PBE gives Ba₄Bi₂S (space group P2₁/c) a magnetic moment of 0.00 μB/atom.
r2SCAN+rVV10 predicts that cubic perovskite AgNiF₃ (space group Pm-3m) has a magnetic moment of 0.00 μB/atom.
r2SCAN predicts that NaAgZr₂F₁₁ (space group C2/m) has a magnetic moment of 0.00 μB/atom.
r2SCAN+U predicts that BaMnFe₃O₇ (space group Cc) has a magnetic moment of 0.00 μB/atom.